Calculated properties

At the PET-MAD (on structures that it relaxed, not DFT) level, the (110) surface of Er2MgNi2 (P4/mbm) shows a dissociative adsorption barrier of gas-phase N2 (MLIP, on MLIP-relaxed structures) of 0.00 eV and an activation energy for N2* dissociation (ML potential energies and geometries) of 0.16 eV.

At the PET-MAD, on structures that it relaxed and DFT didn't level, the HfCoP (012) surface (Pnma) (remark: on (012), with the saddle 0.43 eV below the gas) shows a dissociative adsorption barrier of gas-phase N2 (MLIP, on MLIP-relaxed structures) of 0.00 eV.